Crystal  Case  Theory  Remark  Result
amorphous oxide with a metal composition of In:Ga:Zn = 10:1:1  O atom (bonded to 4 In; 3.06 Å from the defect) at interstitial H (charge -1; as H on metal; nearest metals In at 1.8 Å, In at 1.8 Å, In at 3.2 Å, In at 3.3 Å and In at 3.5 Å)  LAK on r²SCAN geometries  such values missed their lab check; a learned potential made the glass; usually not the lowest form at this charge; includes a lasting rearrangement of the glass  ¹⁷O quadrupole coupling constant (C_Q) -2.64 MHz
amorphous InGaZnO4 of low density (4.75 g/cm³)  O atom (bonded to 2 In and 1 Zn; 2.85 Å from the defect) at interstitial H (charge +1; as a hydroxyl; nearest metals Ga at 2.6 Å, In at 2.8 Å, Ga at 2.9 Å, Zn at 3.0 Å and Zn at 3.4 Å)  HSE06 on r²SCAN geometries  such values missed their lab check; a learned potential made the glass; the sign means little, as η is near 1  ¹⁷O quadrupole coupling constant (C_Q) -5.70 MHz
amorphous indium gallium oxide with an atomic In:Ga ratio of 1:5  O atom (bonded to 1 In and 2 Ga at 1.84 to 2.39 Å), quenched sample no. 2, free of defects  HSE06 on r²SCAN geometries  such values missed their lab check; a learned potential made the glass  ¹⁷O quadrupole coupling constant (C_Q) 5.91 MHz
amorphous oxide with a metal composition of In:Ga:Zn = 2:1:1  O atom (bonded to 3 In at 2.07 to 2.12 Å), quenched sample no. 4, free of defects  LAK on r²SCAN geometries  such values missed their lab check; a learned potential made the glass  ¹⁷O quadrupole coupling constant (C_Q) -3.52 MHz
amorphous oxide with a metal composition of In:Ga:Zn = 1:3:2  O atom (bonded to 1 In and 2 Ga; 2.87 Å from the defect) at an O vacancy holding two H (charge +2; as one H on metal and a hydroxyl; the missing O was bonded to 2 Ga and 1 Zn; nearest metals Ga at 1.7 Å, Zn at 1.9 Å, Ga at 2.5 Å, Ga at 3.1 Å and In at 3.5 Å)  LAK on r²SCAN geometries  such values missed their lab check; a learned potential made the glass  ¹⁷O quadrupole coupling constant (C_Q) 5.50 MHz
amorphous oxide with a metal composition of In:Ga:Zn = 3:1:2  O atom (bonded to 1 In, 1 Ga and 2 Zn; 2.70 Å from the defect) at interstitial H (charge -1; as H on metal; nearest metals Zn at 1.7 Å, In at 1.9 Å, In at 2.8 Å, Zn at 3.0 Å and Zn at 3.2 Å)  r2SCAN meta-GGA  such values missed their lab check; a learned potential made the glass; usually not the lowest form at this charge; includes a lasting rearrangement of the glass  ¹⁷O quadrupole coupling constant (C_Q) -2.22 MHz; EFG tensor asymmetry 0.81
amorphous oxide with a metal composition of In:Ga:Zn = 1:3:6  O atom (bonded to 1 In, 1 Ga and 2 Zn; 3.46 Å from the defect) at an O vacancy (charge 0; the missing O was bonded to 2 Ga and 1 Zn; nearest metals Ga at 1.3 Å, Ga at 1.7 Å, Zn at 2.3 Å, Ga at 3.1 Å and Zn at 3.1 Å)  LAK on r²SCAN geometries  such values missed their lab check; a learned potential made the glass  ¹⁷O quadrupole coupling constant (C_Q) -2.38 MHz
amorphous indium gallium oxide with an atomic In:Ga ratio of 2:1  O atom (bonded to 2 In and 2 Ga; 3.65 Å from the defect) at interstitial H (charge +1; as a hydroxyl; nearest metals In at 2.5 Å, In at 2.6 Å, Ga at 2.6 Å, In at 2.6 Å and In at 2.7 Å)  LAK on r²SCAN geometries  such values missed their lab check; a learned potential made the glass  ¹⁷O quadrupole coupling constant (C_Q) 2.44 MHz
amorphous oxide with a metal composition of In:Ga:Zn = 4:2:3  O atom (bonded to 1 In, 2 Ga and 1 Zn at 1.93 to 2.22 Å), quenched sample no. 1, free of defects  LAK on r²SCAN geometries  such values missed their lab check; a learned potential made the glass  ¹⁷O quadrupole coupling constant (C_Q) -2.27 MHz
amorphous oxide with a metal composition of In:Ga:Zn = 1:1:4  O atom (bonded to 4 Zn at 1.94 to 1.97 Å), quenched sample no. 3, free of defects  r²SCAN with semicore states  such values missed their lab check; a learned potential made the glass  ¹⁷O quadrupole coupling constant (C_Q) -2.31 MHz
amorphous oxide with a metal composition of In:Ga:Zn = 2:2:1  O atom (bonded to 2 In and 1 Ga at 1.83 to 2.20 Å), quenched sample no. 6, free of defects  HSE06 on r²SCAN geometries  such values missed their lab check; a learned potential made the glass  ¹⁷O quadrupole coupling constant (C_Q) 4.03 MHz
amorphous indium zinc oxide with an atomic In:Zn ratio of 2:1  O atom (bonded to 1 In and 3 Zn; 3.99 Å from the defect) at interstitial H (charge -1; as a hydroxyl; nearest metals In at 2.6 Å, Zn at 2.7 Å, In at 2.7 Å, In at 2.7 Å and Zn at 2.8 Å)  r2SCAN meta-GGA  such values missed their lab check; a learned potential made the glass; it may ionize in a larger cell; metals trap two of the electrons, and in HSE06 such forms are almost never as stable as charge +1; the sign means little, as η is near 1  ¹⁷O quadrupole coupling constant (C_Q) -1.02 MHz; EFG tensor asymmetry 0.92
amorphous indium gallium oxide with an atomic In:Ga ratio of 3:1  O atom (bonded to 3 In and 1 Ga; 2.90 Å from the defect) at an O vacancy holding one H (charge +1; as H on metal; the missing O was bonded to 3 In and 1 Ga; nearest metals In at 2.1 Å, In at 2.4 Å, In at 2.5 Å, Ga at 3.2 Å and Ga at 3.4 Å)  r2SCAN meta-GGA  such values missed their lab check; a learned potential made the glass; includes a lasting rearrangement of the glass  ¹⁷O quadrupole coupling constant (C_Q) -3.08 MHz; EFG tensor asymmetry 0.34
amorphous indium gallium oxide with an atomic In:Ga ratio of 1:2  O atom (bonded to 1 In and 2 Ga; 2.56 Å from the defect) at an O vacancy (charge +2; the missing O was bonded to 1 In and 2 Ga; nearest metals Ga at 1.8 Å, Ga at 2.2 Å, In at 2.7 Å, Ga at 3.5 Å and Ga at 3.5 Å)  LAK on r²SCAN geometries  such values missed their lab check; a learned potential made the glass; includes a lasting rearrangement of the glass  ¹⁷O quadrupole coupling constant (C_Q) 5.71 MHz
amorphous oxide with a metal composition of In:Ga:Zn = 1:1:2  O atom (bonded to 2 In and 1 Ga at 1.88 to 2.07 Å), quenched sample no. 3, free of defects  HSE06 on r²SCAN geometries  such values missed their lab check; a learned potential made the glass  ¹⁷O quadrupole coupling constant (C_Q) 4.46 MHz
amorphous indium zinc oxide with an atomic In:Zn ratio of 1:1  O atom (bonded to 3 In and 1 Zn; 2.95 Å from the defect) at interstitial H (charge -1; as H on metal; nearest metals In at 1.8 Å, Zn at 2.3 Å, Zn at 2.7 Å, Zn at 2.9 Å and Zn at 3.0 Å)  HSE06 on r²SCAN geometries  such values missed their lab check; a learned potential made the glass; usually not the lowest form at this charge; includes a lasting rearrangement of the glass  ¹⁷O quadrupole coupling constant (C_Q) 3.47 MHz
amorphous-phase In2O3  O atom (bonded to 4 In; 3.09 Å from the defect) at interstitial H (charge -1; as a hydroxyl; nearest metals In at 2.6 Å, In at 2.7 Å, In at 2.8 Å, In at 2.9 Å and In at 2.9 Å)  LAK on r²SCAN geometries  such values missed their lab check; a learned potential made the glass; it may ionize in a larger cell; metals trap two of the electrons, and in HSE06 such forms are almost never as stable as charge +1; includes a lasting rearrangement of the glass  ¹⁷O quadrupole coupling constant (C_Q) 3.13 MHz
amorphous Ga-Zn oxide (Ga:Zn = 2:1)  O atom (bonded to 2 Ga and 2 Zn; to 2 Ga and 1 Zn without the defect; 2.89 Å from the defect) at an O vacancy holding one H (charge -1; as H on metal; the missing O was bonded to 3 Ga; nearest metals Ga at 1.8 Å, Ga at 2.4 Å, Ga at 2.5 Å, Ga at 2.6 Å and Zn at 3.0 Å)  LAK on r²SCAN geometries  such values missed their lab check; a learned potential made the glass; metals trap two of the electrons, and in HSE06 such forms are almost never as stable as charge +1  ¹⁷O quadrupole coupling constant (C_Q) 2.37 MHz
amorphous In-Ga-Zn oxide (In:Ga:Zn = 5:1:3)  O atom (bonded to 2 In, 1 Ga and 1 Zn at 1.89 to 2.42 Å), defect-free, quenched sample 4  HSE06 on r²SCAN geometries  such values missed their lab check; a learned potential made the glass  ¹⁷O quadrupole coupling constant (C_Q) 4.02 MHz
amorphous In-Ga oxide (In:Ga = 1:1)  O atom (bonded to 3 In; 1.54 Å from the defect) at interstitial H (charge -1; as a hydroxyl; nearest metals Ga at 2.3 Å, In at 2.5 Å, In at 2.7 Å, In at 2.7 Å and In at 2.9 Å)  HSE06 on r²SCAN geometries  such values missed their lab check; a learned potential made the glass; metals trap two of the electrons, and in HSE06 such forms are almost never as stable as charge +1  ¹⁷O quadrupole coupling constant (C_Q) 4.00 MHz
amorphous gallium zinc oxide with an atomic Ga:Zn ratio of 1:1  O atom (bonded to 1 Ga and 2 Zn at 1.83 to 1.97 Å) (the lower in coupling of 2 such), quenched sample no. 1, free of defects  r²SCAN with semicore states  such values missed their lab check; a learned potential made the glass  ¹⁷O quadrupole coupling constant (C_Q) 3.71 MHz
amorphous oxide with a metal composition of In:Ga:Zn = 5:1:6  O atom (bonded to 3 In and 1 Zn at 1.98 to 2.28 Å), quenched sample no. 3, free of defects  r2SCAN meta-GGA  such values missed their lab check; a learned potential made the glass  ¹⁷O quadrupole coupling constant (C_Q) 3.00 MHz; EFG tensor asymmetry 0.75